## gaseous Co(EtCp)(OH)⁺, singlet, cation of: (ethylcyclopentadienyl)(hydroxo)cobalt
PBE0-D3(BJ)//ωB97X-D3(BJ) results
remark: the triplet is spin-contaminated, so the true gap may differ much; a ground state's spin is unsure
triplet energy relative to the singlet (without ZPE): 0.10 eV

## gaseous VCl3(NEt2)⁺, singlet, cation of: trichloro(diethylamido)vanadium
r²SCAN-D4//ωB97X-D3(BJ) results
remark: the ion is at best metastable
triplet energy relative to the singlet (without ZPE): 0.80 eV